{"compound": "Sr-substituted polar orthorhombic Hf₀.₅Zr₀.₅O₂ with Sr on 3.12% of cation sites and 1.56% of the O sites vacant to compensate it", "system": "(001) film at -1% biaxial strain, one quasi-random Zr16Hf15SrO63 cell, uniform polarization reversal with oxygen crossing the cation planes, through Pbcm", "method": "r2SCAN+rVV10", "remark": "this method missed its lab check; real films switch at far lower fields", "intrinsic coercive field from the path's steepest slope (forward) [MV/cm]": 17.8, "intrinsic coercive field from the path's steepest slope (backward) [MV/cm]": 18.4}
{"compound": "polar orthorhombic Hf₀.₅Zr₀.₅O₂ with Ce substituting for 12.5% of the cations", "system": "(001) film at +2% biaxial strain, one quasi-random Hf14Zr14Ce4O64 cell, uniform polarization reversal with the polar and spacer layers swapping roles", "method": "r²SCAN", "remark": "the same calculation in r2SCAN+rVV10 missed its lab check; real films switch at far lower fields", "intrinsic coercive field from the path's steepest slope (forward) [MV/cm]": 13.4, "intrinsic coercive field from the path's steepest slope (backward) [MV/cm]": 17.3}
{"compound": "wurtzite Al₀.₇₅Sc₀.₂₅N with Be on 2.08% of the cation sites and O on 2.08% of the anion sites", "system": "stress-free, one quasi-random Al35Sc12BeN47O cell, uniform polarization reversal through the layered hexagonal structure", "method": "r2SCAN+rVV10", "remark": "this method missed its lab check; real films switch at far lower fields", "intrinsic coercive field from the path's steepest slope (forward) [MV/cm]": 17.3, "intrinsic coercive field from the path's steepest slope (backward) [MV/cm]": 16.8}
{"compound": "polar orthorhombic (Pca21) Hf0.5Zr0.5O2 with Lu on 6.25% of the cation sites and compensating vacancies on 1.56% of the O sites", "system": "(111) film at +2% biaxial strain, one quasi-random Hf15Zr15Lu2O63 cell, uniform polarization reversal through the tetragonal structure", "method": "DFT-LDA", "remark": "the same calculation in r2SCAN+rVV10 missed its lab check; real films switch at far lower fields", "intrinsic coercive field from the path's steepest slope (forward) [MV/cm]": 7.1, "intrinsic coercive field from the path's steepest slope (backward) [MV/cm]": 7.8}